First-principles data

Q: What does DFT (r2SCAN) give for the (111) face of triclinic MgZr₆N (magnesium zirconium nitride) [P-1, triclinic]?
A: The WF is 3.86 eV.

Q: What does r²SCAN+rVV10 give for Eu11Zn6Sb12 [C2/m] (remark: the magnetic order is undecided)?
A: The maximum local magnetic moment is 6.87 μB, the magnetisation μ0M is 1.09 T, the abs(P(EF)) is 78 % and the energy gain of the FM state over the most stable alternative spin configuration is 4 meV per magnetic atom.

Task: estimate the DFT (r2SCAN) result for orthorhombic Ge₁₂Si₅₂C [Cmm2, orthorhombic] (no spin).
Answer: V/N 20.4 Å³/atom

Task: estimate the DFT (r2SCAN) result for AgMg2AlS4 [Pmn21].
Answer: crystal density 2.94 g/cm^3, energy relative to competing phases 7 meV/atom and E_coh 4.00 eV per atom

Task: estimate the DFT (r2SCAN) result for the (100) surface of Na2ZnSnSe4 [I-4].
Answer: specific surface energy 0.33 J/m2

Q: What does HSE06+D3 give for Cu2ZnSiTe2Se2 [C2]?
A: The net spin moment is 0.00 μ_B/atom.

Q: What does a fit to the RPA's screening (on r²SCAN's bands) give for double perovskite Ca₂ScSbO₆?
A: The range-separation parameter is 1.45 Å⁻¹.

Q: What does r²SCAN+rVV10 give for rhombohedral Cr₁₅Ta₁₆WO₈₈ (chromium tantalum tungsten oxide) [R3m, rhombohedral]?
A: The V/N is 14.1 Å³/atom.

Task: estimate the r²SCAN+rVV10 result for tetragonal CdZr(AsO₄)₂ [I-4m2, tetragonal].
Answer: energy of the next band above the CBM at the same k-point, relative to the CBM 1.13 eV, minimum splitting between the top two valence bands near the VBM 0.25 eV, hole effective mass in the lightest direction 0.82 mₑ, mh* along the heaviest direction 17.5 mₑ, abs(Ev↑ − Ev↓) 0.00 eV and separation ΔE between the top valence band and the next lower band at the hole band edge 0.71 eV

Task: estimate the r²SCAN+rVV10 result for the (130) face of orthorhombic KLuZnTe₃ (potassium lutetium zinc telluride) [Cmcm, orthorhombic].
Answer: specific surface energy 0.41 J/m2

Q: What does HSE06, as a correction to r²SCAN+rVV10 give for the (010) surface of FeSbSe [P21/c]?
A: The HSE06 ionization potential is 5.31 eV and the E_vac − EC (HSE06) is 4.13 eV.

Task: estimate the G0W0 with spin-orbit coupling result for tetragonal In₂GeTe [I-42d, tetragonal].
Answer: theoretical bandgap 0.28 eV

Q: What does TASK give for benitoite-type BaTiGe₃O₉?
A: The excess of the minimum direct energy gap over Eg (DFT, TASK functional) is 0.07 eV.

Q: What does HSE06, as a correction to r²SCAN+rVV10 give for a (100)-oriented double perovskite Ba₂ScTaO₆ surface [Fm-3m, cubic] (remark: from the mean of two faces 2.3 eV apart)?
A: The HSE06 ionization potential is 5.71 eV and the E_vac − EC (HSE06) is 1.01 eV.

Task: estimate the DFT (r2SCAN) result for MoSi2-type Hf2Cu [I4/mmm].
Answer: crystal density 12.62 g/cm^3, energy relative to competing phases -41 meV/atom, E_coh 5.74 eV per atom and electronic density of states at the Fermi level N(EF) 0.47 per eV per atom

Q: What does DFT (r2SCAN) give for orthorhombic Li₄Ho₃Sn₄ intermetallic [Immm, orthorhombic]?
A: The V/N is 21.9 Å³/atom.